Crystal; System; Theory; Remark; Result
the reaction CH3N(CH)CH2* → CH3N(C)CH2* + H* on Mo(110); -; harmonic transition-state theory on r2SCAN+rVV10//rev-vdW-DF2; the same calculation in rev-vdW-DF2 missed its lab check on barriers; "log10 of the forward rate constant in s⁻¹ (200 °C) 8.1; log10 of the forward rate constant in s⁻¹ (300 °C) 9.0; log10 of the forward rate constant in s⁻¹ (400 °C) 9.6; log10 of the backward rate constant in s⁻¹ (300 °C, per site at unit coverages) 4.8"
F-transfer step from adsorbed AlHF to the Ir(111) surface, AlHF* → AlH* + F*; -; harmonic transition-state theory on r2SCAN+rVV10//rev-vdW-DF2; "the same calculation in rev-vdW-DF2 missed its lab check on barriers; a bond is so stretched that an adsorbate may be little more than its pieces"; "log10 of the forward rate constant in s⁻¹ (200 °C) -14.2; log10 of the forward rate constant in s⁻¹ (300 °C) -9.4; log10 of the forward rate constant in s⁻¹ (400 °C) -6.1"
H–I bond scission in HI* to give H* and I* on Al-terminated γ-TiAl(110); -; harmonic transition-state theory on optB88-vdW//rev-vdW-DF2; "the same calculation in rev-vdW-DF2 missed its lab check on barriers; the path may rise further; only an estimate, as no saddle converged"; "log10 of the forward rate constant in s⁻¹ (200 °C) 12.5; log10 of the forward rate constant in s⁻¹ (300 °C) 12.7; log10 of the forward rate constant in s⁻¹ (400 °C) 12.8; log10 of the backward rate constant in s⁻¹ (300 °C, per site at unit coverages) -1.6; log10 of the reaction probability per collision from the gas (300 °C) -0.1"
the reaction ring-C6* → chain-C6* on Si-terminated Mo3Si(110); chain-C6: a chain of bare carbon atoms, ring-C6: a ring of bare carbon atoms; harmonic transition-state theory on optB88-vdW//rev-vdW-DF2; the same calculation in rev-vdW-DF2 missed its lab check on barriers; "log10 of the forward rate constant in s⁻¹ (200 °C) 6.4; log10 of the forward rate constant in s⁻¹ (300 °C) 7.6; log10 of the forward rate constant in s⁻¹ (400 °C) 8.5; log10 of the backward rate constant in s⁻¹ (300 °C) -0.5"